First-principles data

With r2SCAN, we obtain for Pt3GeBi2 (space group Cmcm) an electronic density of states at the Fermi level N(EF) of 0.37 per eV per atom.
With r2SCAN, we obtain for Ni4Pt3 (space group I4/mmm) an electronic density of states at the Fermi level N(EF) of 0.84 per eV per atom.
Calculations on Y2Ru5InB2 (space group P4/mbm) with r2SCAN yield an electronic density of states at the Fermi level N(EF) of 0.84 per eV per atom.
With r2SCAN, we obtain for Nb2MoB6 (space group P6/mmm) an electronic density of states at the Fermi level N(EF) of 0.32 per eV per atom.
With r2SCAN, we obtain for Pd12Cu6Ge (space group R-3) an electronic density of states at the Fermi level N(EF) of 0.62 per eV per atom.
Calculations on Ba3Pd9Sn2 (space group Immm) with r2SCAN yield an electronic density of states at the Fermi level N(EF) of 0.34 per eV per atom.
Calculations on Mn2TaAl (space group Fm-3m) with r2SCAN yield an electronic density of states at the Fermi level N(EF) of 0.55 per eV per atom.
Calculations on V11Cr (space group Cmmm) with r2SCAN yield an electronic density of states at the Fermi level N(EF) of 1.34 per eV per atom.
With r2SCAN, we obtain for Sc2Ti4Ge3C3 (space group C2/c) an electronic density of states at the Fermi level N(EF) of 0.36 per eV per atom.
With r2SCAN, we obtain for Ba5Ga2 (space group Ibam) an electronic density of states at the Fermi level N(EF) of 0.30 per eV per atom.
With r2SCAN, we obtain for V2SnC (space group R-3m) an electronic density of states at the Fermi level N(EF) of 0.61 per eV per atom.
With r2SCAN, we obtain for Nb2FeSi3 (space group P63/mmc) an electronic density of states at the Fermi level N(EF) of 0.34 per eV per atom.
Calculations on Sc2InAlC (space group P4/mmm) with r2SCAN yield an electronic density of states at the Fermi level N(EF) of 0.13 per eV per atom.
With r2SCAN, we obtain for Sc3PtAg2 (space group P4/mmm) an electronic density of states at the Fermi level N(EF) of 0.65 per eV per atom.
With r2SCAN, we obtain for Pr2MgGe2 (space group P4/mbm) an electronic density of states at the Fermi level N(EF) of 0.35 per eV per atom.
Calculations on BaSr2In6 (space group P6/mmm) with r2SCAN yield an electronic density of states at the Fermi level N(EF) of 0.56 per eV per atom.
With r2SCAN, we obtain for La3AgAl3Si2 (space group P-62m) an electronic density of states at the Fermi level N(EF) of 0.47 per eV per atom.
Calculations on K2TlPbBr6 (space group P21/c) with r2SCAN+rVV10 yield an electronic density of states at the Fermi level N(EF) of 0.43 per eV per atom.
With r2SCAN, we obtain for Sr2Zn7Ga (space group P-4m2) an electronic density of states at the Fermi level N(EF) of 0.44 per eV per atom.
With r2SCAN, we obtain for Sc3Ag4Al2 (space group C2/m) an electronic density of states at the Fermi level N(EF) of 0.57 per eV per atom.
Calculations on CdPa4O10 (space group I4/m) with r2SCAN yield an electronic density of states at the Fermi level N(EF) of 0.36 per eV per atom.
Calculations on Sc3AgN (space group I4/mcm) with r2SCAN yield an electronic density of states at the Fermi level N(EF) of 0.80 per eV per atom.
With r2SCAN, we obtain for Ni6GaGe (space group P4/mmm) an electronic density of states at the Fermi level N(EF) of 0.63 per eV per atom.
With r2SCAN, we obtain for Pd3Au4Zn2 (space group Immm) an electronic density of states at the Fermi level N(EF) of 0.30 per eV per atom.
With r2SCAN, we obtain for La2Ni3P4 (space group P-4m2) an electronic density of states at the Fermi level N(EF) of 0.39 per eV per atom.
With r2SCAN, we obtain for SrPd4In6 (space group P-6m2) an electronic density of states at the Fermi level N(EF) of 0.33 per eV per atom.
With r2SCAN, we obtain for MnFeSi2 (space group P4/mmm) an electronic density of states at the Fermi level N(EF) of 0.41 per eV per atom.
Calculations on PrSbTe (space group P4/nmm) with r2SCAN+rVV10 yield an electronic density of states at the Fermi level N(EF) of 0.18 per eV per atom.
With r2SCAN, we obtain for Ti10Ge3Si3 (space group P-62m) an electronic density of states at the Fermi level N(EF) of 0.51 per eV per atom.
With r2SCAN, we obtain for TbAu2Si2 (space group I4/mmm) an electronic density of states at the Fermi level N(EF) of 0.23 per eV per atom.
Calculations on Ti2FeGa3 (space group P63/mmc) with r2SCAN yield an electronic density of states at the Fermi level N(EF) of 0.64 per eV per atom.
Calculations on Mg3HfPt12 (space group P4/mmm) with r2SCAN yield an electronic density of states at the Fermi level N(EF) of 0.76 per eV per atom.